{"formula": "wz-AlN", "case": "(0001) thin film under +1% epitaxial strain, equal biaxial, single domain", "xc": "r2SCAN+rVV10", "remark": "not checked against measurements", "piezoelectric stress coefficient e33 [C m⁻²]": 1.69, "piezoelectric stress coefficient e31 [C m⁻²]": -0.54, "piezoelectric stress coefficient e15 [C m⁻²]": -0.25, "effective piezoelectric stress coefficient e31,f of a clamped film [C m⁻²]": -1.05}
{"formula": "w-GaN:B with B at 4.17% of cation sites", "case": "(0001)-oriented film at +2% biaxial strain, single Ga₄₆B₂N₄₈ special quasirandom structure, monodomain", "xc": "r2SCAN+rVV10", "remark": "not checked against measurements", "piezoelectric stress coefficient e33 [C m⁻²]": 0.99, "piezoelectric stress coefficient e31 [C m⁻²]": -0.23, "piezoelectric stress coefficient e15 [C m⁻²]": -0.16, "effective piezoelectric stress coefficient e31,f of a clamped film [C m⁻²]": -0.47}
{"formula": "w-Al₀.₇₅Sc₀.₂₅N:La with La at 16.7% of cation sites", "case": "(0001)-oriented film at +1% biaxial strain, single Al₂₈Sc₁₂La₈N₄₈ special quasirandom structure, monodomain", "xc": "r2SCAN meta-GGA", "remark": "not checked against measurements", "piezoelectric stress coefficient e33 [C m⁻²]": 2.18, "piezoelectric stress coefficient e31 [C m⁻²]": -0.58, "piezoelectric stress coefficient e15 [C m⁻²]": -0.45, "effective piezoelectric stress coefficient e31,f of a clamped film [C m⁻²]": -1.78}
{"formula": "wurtzite GaN with Mg on 4.17% of the cation sites and Si on 4.17% of the cation sites", "case": "stress-free, one quasi-random Ga44Mg2Si2N48 cell, single domain", "xc": "r2SCAN meta-GGA", "remark": "not checked against measurements", "piezoelectric stress coefficient e33 [C m⁻²]": 0.75, "piezoelectric stress coefficient e31 [C m⁻²]": -0.41, "piezoelectric stress coefficient e15 [C m⁻²]": -0.29, "effective piezoelectric stress coefficient e31,f of a clamped film [C m⁻²]": -0.60}